Simulation summary

At the r²SCAN molecular dynamics level, the recoil ejection of N from the surface of bare TiN(111), ending in Ti (kick along the outward normal to the N atom, which has 6 N-Ti bonds to the surface and lies 1.14 Å below the highest atom, 0.93 nm² cell at 0 K, one trajectory after a recoil of 9.892 eV) shows a potential energy change at 4.73 fs of 1.44 eV, a potential energy change at 10.02 fs of 2.81 eV, a potential energy change at 14.6 fs of 1.76 eV, a potential energy change at 19.8 fs of 1.43 eV, a potential energy change at 24.27 fs of 3.07 eV and a potential energy change at 30.63 fs of 5.64 eV.
At the PBEsol on HSE06 geometries level, an N vacancy with added 2 F (charge +1; 1.1 Å into the GaN from the interface at the Ga face (0001) of GaN; nearest its centre are F at 0.9 Å, F at 1.4 Å and Ga at 1.9 Å) in a stack of Al2O3 on (0001) GaN (remark: atoms' shifts narrowly missed their lab check; one small model of the interface; the glass has partly ordered; includes a wider rearrangement of the stack) shows a defect-induced initial-state Ga 2p CLS of a single atom at 1.9 Å from the centre of the defect of 0.76 eV, a defect-induced initial-state Ga 2p CLS of a single atom at 2.2 Å from the centre of the defect of 0.68 eV, a defect-induced initial-state Ga 2p CLS of a single atom at 2.6 Å from the centre of the defect of 0.56 eV, a defect-induced initial-state Ga 2p CLS of a single atom at 2.7 Å from the centre of the defect of 0.56 eV, a change in O 1s binding energy on introducing the defect (initial-state model, single atom, lower in value of 2 kinds of site 2.9 Å from the defect centre) of -0.05 eV and an initial-state O 1s core-level shift (CLS) in binding energy due to the defect for a single atom at 2.9 Å from its centre (higher in value of 2 inequivalent sites there) of 0.26 eV.
According to PBEsol with a finer k-mesh on r²SCAN+rVV10 geometries, a wurtzite Al0.67Sc0.33N(0001) film sandwiched between two Pt(111) electrodes under short-circuit boundary conditions (8 cation planes thick, ordered alloy with zigzag chains of the rarer cation, fcc Pt strained to fit the film, abrupt single-domain model, polarized from bottom to top, with one added H atom in the layer of cation plane 3 from the bottom, one per 55 Å², neutral cell) (remark: not checked against measurements) has a formation energy of the added H, relative to H2 at 0 K, uncorrected of 0.35 eV.
According to optB88-vdW//rev-vdW-DF2, Mo(CO)6* → Mo(CO)5* + CO* on Mo(321) precovered with 10.8 H atoms/nm² (slab cell with a surface area of 1.67 nm²) (remark: the same calculation in rev-vdW-DF2 missed its lab check on clean surfaces' barriers; the saddle has no imaginary mode on a rigid slab; the clean surface was searched harder than the layer) has an ETS(covered) − ETS(clean), both relative to the gas phase of 1.88 eV.
According to rev-vdW-DF2, RhCl(CO)2 on B/Rh(211) at an B precoverage of 10.3 atoms/nm² (slab cell with a surface area of 1.07 nm²) (remark: it may split as it lands) has a Bader charge on the adsorbate (net) of -0.65 e, an adsorption-induced work function change of 0.39 eV and a highest unscaled harmonic adsorbate frequency ω_max of 1861 cm^-1.
According to HISS + one-dimensional multiphonon theory with HSE06 coupling, Ge on the La site in hexagonal lanthana (total magnetic moment 1 μB for q = 0 and 0 μB for q = -1, metastable configuration at q = -1) (remark: one charge is never the lowest (negative U); one vibration describes it poorly; the host also self-traps holes; other routes probably dominate; such values missed their lab check badly, and real capture can be far faster) has a direct nonradiative multiphonon hole capture cross section at T = 300 K, initial charge state -1 of 4.4e-21 cm².
According to HSE06 ΔSCF on r²SCAN geometries, a Zn atom (neighbours O at 1.93, 1.97 and 2.06 Å; H at 1.70 Å; nearest metal Zn at 2.79 Å; 1.7 Å from the defect) at an O vacancy holding two H (charge +2; as one H on metal and a hydroxyl; the missing O was bonded to 2 In and 2 Zn; nearest metals Zn at 1.9 Å, In at 2.1 Å, Zn at 2.6 Å, In at 3.0 Å and In at 3.6 Å) in amorphous ternary oxide containing indium and zinc in a mole ratio of 1 to 1 (remark: not checked against measurements; a learned potential made the glass; without the cell's charged background, about 0.2 eV higher per unit of positive charge) has a ΔBE(Zn 2p) relative to the Zn mean in the defect-free film of 0.19 eV.
At the ωB97M-V/SMD//B3LYP-D4 level, the second transition state in the aqueous cleavage of the Si-N bond of Si(OH)3-NHSi(NH2)3 (a cluster model of silicon nitride) by HF2⁻ (3 further explicit waters, etchant at 1 mol/L, associative path; at this point: Si-N breaks) (remark: the vibrations don't confirm a saddle) shows a WBI(Si–N_leaving) of 0.16, an IAO partial charge of the central Si of 1.94 e and a net atomic charge of the leaving N from IAO population analysis of -1.00 e.
At the r²SCAN+rVV10 level, the band of the O-H stretch of weakly hydrogen-bonded OH bonded to Si (the lower in wavenumber of 2 such; 2 modes per cell) at the reacting site before the step O-H* + SiMe3(NC4H8) → O-SiMe2(NC4H8)* + CH4 on (101)-oriented alpha-cristobalite SiO2 with 4.9 Q3 Si-OH surface sites per nm² (1.6 nm² per periodic cell) (remark: such values missed their lab check in r2SCAN+rVV10) shows a mean harmonic wavenumber weighted by IR intensity of 3697 cm^-1 and a harmonic frequency ω of the deuterated analog (D for H) of 2693 cm^-1.
According to HSE06, a regular In atom (as a self-trapping site) near the interface of amorphous HfO2 on amorphous In3GaZn2O8 (within a-In3GaZn2O8, 3.1 Å beyond interface 1, first shell of 5 O) (remark: one site in one model) has a net spin polarization N↑ − N↓ in charge state 0 of 0.00 Bohr magnetons.
At the r²SCAN level, Al replacing Ta at the (11-22) twin boundary in TaN with the WC structure (solute concentration at the boundary of 1 atom/0.84 nm²) (remark: not checked against measurements; may not be fully relaxed; the host has moments that may be an artifact) shows a change in ideal work of separation per segregant atom, Rice-Wang thermodynamic model, segregant at its most favourable site on either fracture surface (negative if embrittling) of -1.19 eV, a work of separation with solute minus that without, per area (solute at the most stable site of either fracture surface) of -0.23 J/m² and a fracture-surface segregation energy, lowest over the sites of both surfaces, relative to substitutional solute in bulk TaN (negative = attractive) of -2.91 eV.
At the HSE06 ΔSCF level, a Hf atom (bonded to 5 O at 1.94 to 2.41 Å and 1 F at 1.99 Å; bonded to the added F; 0.6 Å into the amorphous HfO2 from the interface) at an O vacancy with added F (charge +1; 1.1 Å into the amorphous InGa3Zn2O8 from the interface) in a stack of HfO2 on InGa3Zn2O8 (both amorphous) (remark: atoms' shifts narrowly missed their lab check; one small model of the interface; includes a wider rearrangement of the stack; the frozen core made Hf's shifts 21% too large in test molecules) shows a Hf 4f XPS peak shift toward higher binding energy from the average position inside the amorphous HfO2 before the defect is introduced of 0.34 eV.